First-principles data

Compound	Symmetry	System	Method	Remark	Surface energy [J/m2]	experiment
Pt (platinum)	I4/mmm, tetragonal	(110) face, 7.1 Å film	MEAM (force field)	-	1.1	Pt (Fm-3m): mean surface energy 2.28 J/m² (at the melting point)
Sc6C2Bi3	I4/mmm	(101) surface, 13.0 Å film	DFT-HSE06	doubtful: it includes the strain energy of another functional's geometry	1.0	-
TiPtAu	I4mm	(110) surface, 7.1 Å film	DFT (LDA)	doubtful: it includes the strain energy of another functional's geometry	2.0	-
Zr2Ti2C3 (zirconium titanium carbide)	C2/m, monoclinic	(010) face, 6.5 Å film	vdW-DF3-opt1	doubtful: it includes the strain energy of another functional's geometry	3.2	-